1. amorphous SiO2 surface carrying 4.1 × 10¹⁴ OH/cm², band of the O-H stretch of hydrogen-bonded OH bonded to Si (one mode per cell) at the reacting site before the step O-H* + O-HfBr3* → (O)2HfBr2* + HBr (earlier: HfBr4 binds at O-H and loses Br as HBr), computational cell 1.5 nm² in area: PBEsol (remark: not checked against measurements; one small patch, and a learned potential made the glass; rough, from few k-points) absolute IR intensity A per cell (E ∥ surface, both directions summed) 910 km/mol